Simulation summary

Q: What does transition-state theory on rev-vdW-DF2//r2SCAN+rVV10 give for the reaction Mo(CO)6 → MoC6O6(NH2)* (in which the surface's Si-N bond parts, with what it took from the surface in brackets) at a full inhibitor layer of CF3COOH (bound by CF3COOH + NH2* → C2O2F3* + NH3; 3.4 per nm²) on amorphous Si3N4 with 4.3 NH2 and 4.3 NH per nm² (1.16 nm² cell, gas at 10 Pa) (remark: not checked against measurements; its edge-sharing tetrahedra may be unusually reactive; one patch of a glass that a learned potential made; the slab has a lower form; with estimated vibrations)?
A: The log10 of the net rate per site in s⁻¹, ignoring competing reactions (150 °C) is -23.5, the log10 of the net rate per site in s⁻¹, ignoring competing reactions (250 °C) is -19.0 and the log10 of the net rate per site in s⁻¹, ignoring competing reactions (350 °C) is -16.0.

Task: estimate the transition-state theory on optB88-vdW//r2SCAN+rVV10 result for the reaction H2 → H* + H* on clean Ru(10-10) (0.92 nm² cell, gas at 10 Pa) (remark: r2SCAN+rVV10 missed its lab check on barriers; assumes that the H is carried off; its electronic state is in doubt; no saddle was found; r2SCAN+rVV10's magnetism here may be an artefact; the adsorbed molecule has a nearly broken bond).
Answer: log10 of the net rate per site in s⁻¹, ignoring competing reactions (150 °C) 5.3, log10 of the net rate per site in s⁻¹, ignoring competing reactions (250 °C) 5.2, log10 of the net rate per site in s⁻¹, ignoring competing reactions (350 °C) 5.2 and log10 of the net rate per site in s⁻¹, ignoring competing reactions (450 °C) 5.1